PBE0-D3(BJ)/SMD//B3LYP-D4 gives the aqueous cleavage of the Ge-H bond of GeH(GeH3)2-H (a cluster model of germanium) by F⁻ (4 further explicit waters, etchant at 1 mol/L, direct path with no adduct) (remark: this method missed its lab check; ωB97M-V's barriers for Ge and SiGe are far above those from measured etch rates) a Gibbs energy barrier at 25 °C (largest rise from the reactants or any minimum reached first) of 161.7 kJ/mol and a log10 of the Eyring rate per bond in s⁻¹ (25 °C, 1 mol/L of etchant) of -15.5. RPBE//rev-vdW-DF2 predicts that the surface reaction CHCHCHCCHO* + O* ⟶ CHCHCHCCO* + OH* on the Cu(111) slab has an activation barrier from the separately adsorbed reactants of 1.51 eV. HSE06 on r2SCAN geometries predicts that an O atom (bonded to 4 Zn; 2.48 Å from the defect) at an O vacancy holding two H (charge +2; as one H on metal and a hydroxyl; the missing O was bonded to 1 In, 1 Ga and 2 Zn; nearest metals Ga at 1.7 Å, Zn at 2.1 Å, Zn at 2.3 Å, In at 2.8 Å and Ga at 3.5 Å) in amorphous InGaZnO_x (In/Ga/Zn molar ratio 1/3/2) (remark: such values missed their lab check; a learned potential made the glass) has a quadrupole coupling C_Q of ¹⁷O of 3.18 MHz. RPBE//rev-vdW-DF2 gives Ti(cyclo[CCHCHCHCHCH])* dissociation on N/Ti-terminated TiN(100) (yielding Ti* + cyclo[CCHCHCHCHCH]*) (remark: no saddle was found on the path; the top lies below the separated reactants or products) an energy of the proposed path's top above the adsorbed reactant of 1.44 eV. r2SCAN + spin-orbit coupling gives cuprostibite (Cu<sub>2</sub>Sb) (remark: not checked against measurements) a squared Drude plasma energy (along a) of 45.8 eV² and a squared Drude plasma energy (along c) of 30.1 eV². r2SCAN + Boltzmann transport with a constant relaxation time gives Li<sub>3</sub>Pd (space group Fm-3m) (after r2SCAN structural relaxation) (remark: this method missed its lab check on Hall coefficients for a constant mean free path) an ordinary weak-field Hall coefficient at 295 K (negative if electron-like) of 0.473 ×10⁻¹⁰ m³/C. LAK on r2SCAN+rVV10 geometries predicts that 2H-phase MoS<sub>2</sub> (P63/mmc) with 4.17% Ta-for-Mo substitution (dopant concentration 7.7×10²⁰ cm⁻³) (bulk layered structure, periodically repeated neutral impurities, r2SCAN+rVV10 lattice of the pure host, spin-orbit coupling not included) (remark: the same calculation in HSE06 missed its lab check) has an optical effective mass of the holes of 0.894 m_e and a unscreened plasma energy of 1.09 eV. binary-encounter-Bethe (BEB) theory on Hartree-Fock orbitals with an ωB97M-V threshold gives gaseous GaMe2(NC4H8) (name: dimethyl(pyrrolidino)gallium) (remark: not checked against measurements) an electron-impact ionization rate coefficient (Maxwellian electrons, kT = 2 eV) of 6.7e-16 m³/s, an electron-impact ionization rate coefficient (Maxwellian electrons, kT = 3 eV) of 4.6e-15 m³/s, an electron-impact ionization rate coefficient (Maxwellian electrons, kT = 5 eV) of 2.8e-14 m³/s and an electron-impact ionization rate coefficient (Maxwellian electrons, kT = 10 eV) of 1.4e-13 m³/s. HSE06 on r2SCAN geometries predicts that an O atom (bonded to 2 In and 2 Zn; 2.67 Å from the defect) at interstitial H (charge -1; as H on metal; nearest metals Zn at 1.6 Å, Zn at 1.9 Å, In at 2.7 Å, Zn at 2.9 Å and Zn at 2.9 Å) in In-Zn-O in the amorphous phase (In:Zn at. ratio 1:3) (remark: such values missed their lab check; a learned potential made the glass; usually not the lowest form at this charge; includes a lasting rearrangement of the glass) has a quadrupole coupling C_Q of ¹⁷O of -2.25 MHz. LAK on r2SCAN geometries gives an In atom (neighbours O at 2.08, 2.11, 2.13, 2.15 and 2.19 Å; nearest metal Ga at 3.14 Å; 5.27 Å from the defect) at an O vacancy (charge +1; the missing O was bonded to 2 Ga and 1 Zn; nearest metals Zn at 1.8 Å, Ga at 1.9 Å, Ga at 2.3 Å, Ga at 2.9 Å and Ga at 3.6 Å) in amorphous InGaZnO_x (In/Ga/Zn molar ratio 1/2/1) (remark: not checked against measurements; a learned potential made the glass; the isotropic part lacks core polarization; this form is never the stable one in HSE06) an isotropic ¹¹⁵In hyperfine coupling of 135 MHz, a principal ¹¹⁵In hyperfine value (smallest in size) of 128 MHz, a principal ¹¹⁵In hyperfine value (middle in size) of 129 MHz and a principal ¹¹⁵In hyperfine value (largest in size) of 147 MHz. optB88-vdW//rev-vdW-DF2 predicts that Cp adsorbed on Al/Ni-terminated NiAl(110) precovered with 0.6 Ni(Cp) per nm² (supercell area of 1.64 nm²) (remark: the same calculation in rev-vdW-DF2 missed its lab check on clean surfaces; the clean surface's cell may differ in width) has a change in adsorption energy from the clean surface (positive if weaker) of 0.01 eV. r2SCAN+rVV10 predicts that ZnMe2 adsorbed on bare α-Al2O3(0001) (coverage 0.73 per nm², reacted: split into ZnCH3 (on O) and CH3 (on Al), 1 Zn-C bond opened) (remark: not checked against measurements; other products may be lower) has a reactive adsorption energy from the gas (negative if exothermic) of -2.13 eV. ωB97M-V/SMD//B3LYP-D4 predicts that Zr-O bond breaking by OH⁻(aq) in ZrO<sub>2</sub> modeled as a Zr(OH)<sub>2</sub>F-OZr(OH)<sub>3</sub> cluster (hydrolysis reaction, 3 additional explicit waters, etchant concentration 1 mol/L) (remark: this method missed its lab check; the metal has fewer neighbors than in many solids, so may react far more easily than its film; the metal may hold too few waters; ωB97M-V's barriers on metals are below measured ones; forms with a further bridge, which can be much lower, were left out) has a gas-phase electronic part of the Gibbs energy barrier at 25 °C of 42.4 kJ/mol, a continuum solvation part of the Gibbs energy barrier at 25 °C of 4.8 kJ/mol, a zero-point part of the Gibbs energy barrier at 25 °C of 2.9 kJ/mol, a thermal enthalpy part of the Gibbs energy barrier at 25 °C of -5.8 kJ/mol and an entropic (-TΔS) part of the Gibbs energy barrier at 25 °C of 11.3 kJ/mol. DFT-r2SCAN gives interstitial F at the RuAl(110)/Ta-terminated WC-type TaN(0001) interface (1.51 nm² of interface per solute atom, surface cell ratio 6:10, relative rotation 24.7°, residual TaN strain 1.6% / -0.5%) (remark: this method missed its lab check; an idealized interface, with no sites tried inside the TaN; its electronic state is unsure; the host has moments that may be an artifact; the conductor would break within itself first) a Rice-Wang change in the work of separation per solute atom (negative if embrittling) (solute on the RuAl fracture surface) of -2.42 eV and a change in the work of separation per area (solute on the RuAl fracture surface) of -0.26 J/m². RPBE//rev-vdW-DF2 gives atomic hydrogen adsorbed on rhodium (111) with hydrogen preadsorbed at 7.6 atoms/nm² (supercell area of 1.57 nm²) (remark: the same calculation in rev-vdW-DF2 missed its lab check on clean surfaces) a formation energy (against H2(g)) of -0.34 eV. scalar-relativistic MP2 predicts that the H–Bi pair (neutral atoms, isolated) (lowest electronic state found, relative to the separated-atom limit) (remark: not checked against measurements; lacks spin-orbit coupling, which matters here) has an interaction energy (0.5 Å apart) of 151.5 eV, an interaction energy (0.6 Å apart) of 87.18 eV, an interaction energy (0.7 Å apart) of 52.58 eV, an interaction energy (0.8 Å apart) of 32.37 eV, an interaction energy (0.9 Å apart) of 19.80 eV and an interaction energy (1 Å apart) of 11.71 eV. B2GP-PLYP-D3(BJ)//ωB97X-D3(BJ) predicts that electron-impact ion-pair formation from gas-phase MoOS giving MoS⁺ and O⁻ (remark: not checked against measurements; spin-contaminated) has a thermochemical threshold energy at 0 K of 12.63 eV. r2SCAN+rVV10 predicts that a freestanding ZrO<sub>2</sub> membrane with (001) faces and 6 cation layers, derived from the tetragonal P42/nmc polymorph (indexed with a = 3.6 Å, b = 3.6 Å, c = 5.2 Å, clean slab biaxially strained by +1.5%) (remark: not checked against measurements; it may have no barrier to the lower form; only metastable; the k-mesh can miss a band edge) has an electron affinity (from the bulk band edge, mean of both faces) of 3.58 eV. HSE06 + one-dimensional multiphonon theory predicts that Be on C's site in 4H-SiC (space group P63mc) (on the quasi-cubic site of C, net spin 0 μB at charge +2 and 1 μB at charge +1, in a metastable form at charge +1) (remark: it has rearranged away from the named sites; one charge is never the lowest (negative U); such values missed their lab check badly, and real capture can be far faster) has a direct multiphonon capture cross-section at 300 K (hole capture at charge +1) of 1.4e-21 cm², a direct multiphonon capture cross-section at 150 K (hole capture at charge +1) of 8.5e-23 cm², a direct multiphonon capture cross-section at 450 K (hole capture at charge +1) of 9.9e-21 cm², a direct multiphonon capture coefficient at 300 K (hole capture at charge +1) of 1.3e-14 cm³/s and an activation energy of the capture cross-section near 300 K (hole capture at charge +1) of 0.12 eV. ωB97M-V/C-PCM//B3LYP-D4 gives the aqueous cleavage of the Si-O bond of Si(OH)3-OSiH3 (a cluster model of SiO2) by HF with HCl (3 further explicit waters, etchant at 1 mol/L, its parts already together, associative path) (remark: this method missed its lab check; the change with temperature is unreliable) a log10 of the Eyring rate per bond in s⁻¹ (80 °C, 1 mol/L of preassociated etchant) of 1.7. DD-PBE0 on HSE06 geometries predicts that a pair made of a C atom occupying an O lattice site and a P atom occupying a Si lattice site in alpha-quartz SiO<sub>2</sub> (charge 0, spin 1/2, about C1 symmetry, nucleus: O with 2 Si at 1.61 to 1.63 Å, 2.81 Å from the atom with the most spin) has an isotropic ¹⁷O hyperfine coupling a of -5.42 MHz, an axial ¹⁷O hyperfine coupling b (A∥ = a + 2b) of -3.94 MHz, a quadrupole coupling eQVzz/h of ¹⁷O of -5.30 MHz and a net spin on the atom (in its Voronoi cell) of 0.022 electrons. r2SCAN+rVV10 gives adsorbed Mo(CO)₆ on amorphous HfO₂ at an OH coverage of 6.7 groups per nm² (molecular adsorbate, areal density 0.84 nm⁻²) (remark: not checked against measurements; one small patch, and a learned potential made the glass) an adsorption energy (negative if bound) of -0.75 eV. B2GP-PLYP-D3(BJ)//ωB97X-D3(BJ) predicts that H⁺ fragment ion production via e⁻ + SiHCl<sub>2</sub>Br → SiCl<sub>2</sub>Br + H⁺ + 2e⁻ in the gas phase (remark: not checked against measurements) has a thermochemical threshold energy at 0 K of 17.32 eV. DFT-HSE06 predicts that a pair made of a Cu atom occupying a Zn lattice site and a vacant Zn site in wurtzite ZnO (space group P6<sub>3</sub>mc) (charge +1, spin 2, about C1 symmetry, nucleus: Zn with 4 O at 1.94 to 2.01 Å, 4.55 Å from the atom with the most spin) (remark: the ground state is unsure; sensitive to the k-mesh; the isotropic part lacks core polarization) has an isotropic ⁶⁷Zn hyperfine coupling a of -5.08 MHz and an axial ⁶⁷Zn hyperfine coupling b (A∥ = a + 2b) of -0.49 MHz. r2SCAN ΔSCF on r2SCAN+rVV10 geometries gives a C atom (in C5CrO5; bonded to O and Cr; one of 4 alike) of reacted Cr(CO)6 (split into C5CrO5 (on Ni and Si) and CO (on Ni)) on clean (010)-oriented NiSi surface (Pnma convention, b shorter than a and c) (adsorbed at an areal density of 0.89/nm²) (remark: not checked against measurements; the thin slab distorts; the surface is metastable, as it has a lower form; other products may be lower) a core-level C 1s binding-energy shift (relative to C bonded to O and Cr in gaseous Cr(CO)6, after adding the adsorbate-free surface's work function) of -2.58 eV, an initial-state part of the C 1s shift (relative to C bonded to O and Cr in gaseous Cr(CO)6, after adding the adsorbate-free surface's work function) of -0.10 eV and a final-state (screening) part of the C 1s shift (relative to C bonded to O and Cr in gaseous Cr(CO)6, after adding the adsorbate-free surface's work function) of -2.48 eV. a collision-limit estimate on r2SCAN-D4//PBE0-D3(BJ) gives the gas-phase reaction ZnH(SiH3) → Zn(SiH3) + H (remark: not checked against measurements) a log10 of an upper bound on the high-pressure rate constant in s⁻¹ (200 °C) of -17.6, a log10 of an upper bound on the high-pressure rate constant in s⁻¹ (300 °C) of -11.6 and a log10 of an upper bound on the high-pressure rate constant in s⁻¹ (400 °C) of -7.4. ωB97M-V//r2SCAN+rVV10 predicts that the etch step (*Si)2(*SiBr)SiBr + HBr(g) → (*Si)(*SiBr)SiBr2 + *SiH (HBr breaking the Si-Si back bond) on Si(100)-(2×1) passivated with one Br per dimer atom (two per dimer) (1.18 nm² supercell) (remark: not checked against measurements) has an adsorption energy before reaction (negative if bound) of -0.20 eV and a reaction energy (from the separated reactants to the product, at the best site found) of 0.40 eV. HSE06-D3(BJ)//r2SCAN+rVV10 predicts that the reaction O-H* + Ru(EtCp)2 → O-Ru(EtCp)* + EtCpH (Ru(EtCp)2 = bis(ethylcyclopentadienyl)ruthenium) on a-TiO<sub>2</sub> (4.1 OH/nm²) (surface cell area 1.46 nm²) (remark: not checked against measurements; one patch of a glass that a learned potential made) has a reaction energy (from the separated reactants to the adsorbed products) of -0.25 eV, a reaction energy (from the separated reactants to the separated products) of 1.22 eV and a desorption energy of the gaseous product of 1.47 eV. DFT-r2SCAN gives a near-interface C dangling bond (top-layer C_Si, three C–C back bonds) in model 4 of polar-face 4H-SiC/SiO<sub>2</sub> (0.9 Å into the 4H-SiC from interface 1, the Si face, (0001), of 4H-SiC against SiO2, total charge 0, reaction: C• + HF → C-F + H) (remark: one path at one site in one model; not checked against measurements) a forward barrier of 2.49 eV, a reverse barrier of 0.78 eV and a reaction energy (final less initial state) of 1.71 eV. r2SCAN + spin-orbit coupling + Boltzmann transport with a constant mean free path predicts that Ca<sub>2</sub>Pt<sub>2</sub>In (space group C2/c) (structure optimized with r2SCAN, axes chosen so that a > c > b) (remark: the same calculation in r2SCAN missed its lab check; the mean Hall coefficient's sign depends on the scattering that is assumed) has an ordinary weak-field Hall coefficient at 295 K (negative if electron-like) (averaged over directions) of 2.17 ×10⁻¹⁰ m³/C. RPBE//rev-vdW-DF2 gives an adlayer of CH on Al/Sc-terminated Al3Sc(111) (1.16 nm² cell) (remark: not checked against measurements; the surface itself rearranges; may be far too high, as forms that rebuild the surface were set aside) a mean formation energy per adsorbate (8.6 per nm², against CH4(g) and H2(g)) of 1.65 eV and a mean formation energy per adsorbate (9.5 per nm², against CH4(g) and H2(g)) of 1.68 eV. LAK on r2SCAN geometries predicts that a Ga atom (bonded to 4 O at 1.83 to 1.89 Å) (the highest in coupling of 3 such) in amorphous In-Ga-Zn oxide (In:Ga:Zn = 1:4:1) (defect-free, quenched sample 2) (remark: such values missed their lab check; a learned potential made the glass) has a quadrupole coupling C_Q of ⁷¹Ga of 25.5 MHz.